Simulation summary

atomic O adsorbed on α-cristobalite SiO2(101) with 4.9 single silanols per nm² (0.61/nm² coverage) was studied in CCSD(T)-corrected RPA+rSE//r²SCAN+rVV10 (remark: not checked against measurements; at best metastable, as a reacted form is lower in r2SCAN+rVV10; a bond of the surface opens), where its adsorption energy (negative if bound) equals -1.04 eV.
Within r²SCAN+rVV10, the band of the Si-H stretch of SiH2 bonded to Cl and Ge (2 modes per cell) at the reacting site before the step SiH2Cl* → SiH* + HCl(g) (at two bonded surface atoms (Ge-SiH2Cl and Ge-H)) on otherwise H-passivated (110) surface of Si (1.3 nm² surface cell) is found to have a harmonic wavenumber of the band's lowest mode of 2209 cm-1 and a harmonic wavenumber of the band's highest mode of 2242 cm-1.